Simulation summary

- W(N2)⁻ formation from gaseous W(CO)(N2) by electron-induced dipolar dissociation with loss of CO⁺: CCSD(T)//ωB97X-D3(BJ) (remark: not checked against measurements; a ground state's spin is unsure) thermochemical threshold energy at 0 K 14.13 eV
- gas-phase dissociative ionization e⁻ + GeMe3 → GeMe2 + CH3⁺ + 2 e⁻: B2GP-PLYP-D3(BJ)//ωB97X-D3(BJ) (remark: not checked against measurements; a structure keeps a stray imaginary mode) thermochemical threshold energy at 0 K 11.82 eV
- the gas-phase ion-pair formation e⁻ + CoH(CO)3 → Co(CO)3⁺ + H⁻ + e⁻: PBE0-D3(BJ)//ωB97X-D3(BJ) (remark: not checked against measurements) thermochemical threshold energy at 0 K 8.78 eV
- gas-phase dissociative ionization e⁻ + GaH(OMe)2 → GaH(OMe) + OCH3⁺ (rearranged) + 2 e⁻: CCSD(T)//ωB97X-D3(BJ) (remark: not checked against measurements) thermochemical threshold energy at 0 K 11.15 eV
- gas-phase dissociative electron attachment e⁻ + Si(OMe)3(StBu) → Si(OMe)2(StBu) + OCH3⁻: PBE0-D3(BJ)//ωB97X-D3(BJ) (remark: not checked against measurements) thermochemical threshold energy at 0 K 3.48 eV
- gas-phase dissociative electron attachment e⁻ + Mo(MeCp) → Mo + MeCp⁻: ωB97M-V//ωB97X-D3(BJ) (remark: not checked against measurements) thermochemical threshold energy at 0 K 0.63 eV
- the gas-phase dissociative ionization e⁻ + ZrF4(SMe2) → ZrF3(SMe2) + F⁺ + 2 e⁻: B2GP-PLYP-D3(BJ)//ωB97X-D3(BJ) (remark: not checked against measurements) thermochemical threshold energy at 0 K 24.11 eV
- the gas-phase ion-pair formation e⁻ + Si(OEt) → Si⁻ + OEt⁺ (rearranged) + e⁻: ωB97M-V//ωB97X-D3(BJ) (remark: not checked against measurements) thermochemical threshold energy at 0 K 9.53 eV